DFT results

With rev-vdW-DF2, we obtain for Mo substituting for one Ti atom at a depth of 5.1 Å in Si/Ti-terminated TiSi(210) (b shortest, a longest axis (b < c < a)) a height of Mo above the clean surface's top atoms of -5.14 Å, a displacement of Mo from the lattice site of 0.01 Å, a distance from Mo to the nearest Si of 2.54 Å, a Bader charge of Mo of 0.17 e and a largest displacement of a host atom of 0.05 Å.
With rev-vdW-DF2, we obtain for one molybdenum atom incorporated substitutionally on the titanium sublattice 4.5 Å beneath the C49-TiSi2(021) surface terminated by silicon (a < c < b setting) (remark: the real surface would probably be partly covered by its own adatoms) a height of Mo above the clean surface's top atoms of -4.46 Å, a displacement of Mo from the lattice site of 0.05 Å, a distance from Mo to the nearest Si of 2.58 Å, a Bader charge of Mo of 0.22 e and a largest displacement of a host atom of 0.05 Å.